an O vacancy with added F near the interface of amorphous Al2O3 on bixbyite In2O3(001), 4.7 Å into the bixbyite In2O3 from interface 1 / r2SCAN (remark: one site in one model; not checked against measurements) / binding energy (positive if bound) relative to interstitial F 7.2 Å into the bixbyite In2O3 (Fermi level at the VBM of bixbyite In2O3) 2.18 eV / binding energy (positive if bound) relative to interstitial F 7.2 Å into the bixbyite In2O3 (Fermi level at mid-gap of bixbyite In2O3) 3.29 eV / binding energy (positive if bound) relative to interstitial F 7.2 Å into the bixbyite In2O3 (Fermi level at the CBM of bixbyite In2O3) 3.29 eV